First-principles data

Q: What does rev-vdW-DF2 give for HCHO* → CH₂* + O* on Ru(0001) at a MeCp precoverage of 1.9 nm⁻² (slab cell with a surface area of 1.59 nm²) (remark: this method missed its lab check on clean surfaces' barriers; any barrier to entering the layer is left out)?
A: The E_a,app (from the gas-phase reactant) is -0.60 eV.

Q: What does PBEsol on r2SCAN+rVV10 geometries give for a free-standing (111) film of 6 cation layers cut from monoclinic (P21/c) ZrO2 (bare, doped with 1 Sr for Zr and 1 O vacancy per 49 Å² cell, dopants in the outermost cation layer) (remark: the same calculation in r2SCAN+rVV10 missed its lab check)?
A: The energy of segregation from the centre of the film (negative if favourable) is -1.822 eV per Sr.